DFT results

Q: What does r2SCAN give for Y2Sc5InN8 (space group C222)?
A: The ΔH$_f$ is -1.83 eV/atom.

Task: estimate the PBE+D3(BJ) result for YTeCl (space group P63mc) (on the lattice of BiTeCl).
Answer: average nearest-neighbor distance 2.881 Å and average distance from the Y site to its 6 nearest neighbors 2.908 Å

Q: What does revPBE give for titanium monoxide (space group No. 225) (remark: doubtful: it includes the strain energy of another functional's geometry)?
A: The ΔE (vs. C2/m phase) is 259.5 meV/atom.

Task: estimate the PBE result for Li$_2$Fe$_2$PAs (space group No. 99) (ε$_{biax}$ = +3% in the (110) plane).
Answer: computed band gap 0.00 eV

Task: estimate the PBE result for Y$_3$Co$_{13}$C$_2$ (space group No. 191).
Answer: lattice parameter a 4.980 Å and c 10.58 Å

Task: estimate the HSE06 result for Ge$_2$SbScS$_5$ (space group No. 156).
Answer: computed band gap 1.07 eV

Q: What does PET-OMAD-S (machine-learned potential) give for MgZr2N3Br (space group P4/mmm) (on the lattice of MgZr2N3I)?
A: The elastic tensor component C$_{44}$ is 27.79 GPa, the Poisson's ratio (Hill) is 0.199, the longitudinal wave velocity of the polycrystalline aggregate is 5.025 km s⁻¹, the S-wave velocity of the polycrystalline material is 3.080 km s⁻¹ and the θ$_D$ from the mean sound velocity is 409.4 K.

Task: estimate the HSE06 result for Ba$_2$MnFeO$_6$ (space group No. 123) (ε$_{biax}$ = +3% in the (001) plane).
Answer: magnetic moment per atom 0.70 Bohr magnetons per atom